First-principles data

- Pd5Fe (No. 65): r²SCAN+rVV10 magnetization M 0.9 μB per atom
- V2Mg2O7 (No. 2), biaxially strained by +3% in the (001) plane: DFT-PBEsol strain energy 9.295 meV atom⁻¹, average in-plane normal stress (+ tensile, − compressive) 3.637 GPa
- Nb4Ti3N7 (No. 166): GAM (remark: doubtful: it includes the strain energy of another functional's geometry) enthalpy of formation -0.6 eV/atom
- Ta2Cr (I4/mmm), +1% uniaxial strain along [110]: DFT-r2SCAN average lateral strain -0.442 %
- AlCoRu2 (No. 123): DFT-r2SCAN enthalpy of formation -0.3 eV/atom
- Fe3NiO6 (No. 65), uniaxially strained by -1.5% along [001]: AM05 electronic DOS in a window of about ±0.2 eV centered on the Fermi energy 0.813 states/eV per atom, DOS spin polarization near EF 6.09 %, highest spin moment of any atom 3.165 Bohr magnetons
- SnInMgSb (No. 99), uniaxially strained by +0.75% along [001]: r²SCAN-L strain energy -1.836 meV atom⁻¹, uniaxial stress (+ tensile, − compressive) 0.148 GPa
- MgCN2 (No. 166), uniaxially strained by -2% along [0001]: TM directional harmonic mean hole mass ⟨1/mh*⟩⁻¹ 1.146 m0, strain energy 5.061 meV atom⁻¹, uniaxial stress (+ tensile, − compressive) -7.318 GPa